Computed values

Cl1 O1 Sb1 in P21/m; HSE06; calculated E_g^dir 3.17 eV